Calculated properties

PBEsol run on Ti2MoAlN2 in Imm2 finished: density of states N(E) averaged over approximately E_F ± 0.2 eV = 0.636 states/eV per atom, G_H = 80.39 GPa, polycrystalline Young's modulus (Hill) = 212.7 GPa, ν (Hill average) = 0.323, polycrystalline P-wave velocity = 7.301 km s⁻¹, transverse elastic wave velocity in the polycrystal = 3.732 km s⁻¹
HSE06 run on ordered In0.25Ga0.5Al0.25 in P4/mmm, No. 123 (remark: doubtful: it relaxed to a cell whose proportions differ from the given one's by over 8%) finished: density of states N(E) averaged over approximately E_F ± 0.2 eV = 0.305 states/eV per atom, mean magnitude of the group velocity on the Fermi surface = 15.52 10⁵ m/s
HSE06 run on Mg2RuIn in P63/mmc, No. 194 finished: density of states N(E) averaged over approximately E_F ± 0.2 eV = 0.462 states/eV per atom
BEEF-vdW run on Mn2FePb in P4/mmm finished: density of states N(E) averaged over approximately E_F ± 0.2 eV = 0.681 states/eV per atom, mean magnitude of the group velocity on the Fermi surface = 2.389 10⁵ m/s, spin polarization near E_F = -42.71 %, maximum atom-resolved spin moment = 3.083 Bohr magnetons